Q: What does r²SCAN give for CuBeSe2 in I-42d?
A: The unit cell dimension a is 5.362 Å, the cell length c is 10.41 Å, the mass density is 5.114 g/cm3, the mean nearest-neighbour distance is 2.267 Å, the shortest Cu–neighbor distance in the first coordination shell is 2.371 Å and the longest Cu bond length in the first coordination shell is 2.371 Å.

Q: What does r²SCAN give for SrAg2AuGa4 in #139?
A: The unit cell dimension a is 6.239 Å, the cell length c is 17.14 Å, the mass density is 7.757 g/cm3, the mean nearest-neighbour distance is 2.729 Å, the shortest Sr–neighbor distance in the first coordination shell is 3.407 Å and the longest Sr bond length in the first coordination shell is 3.585 Å.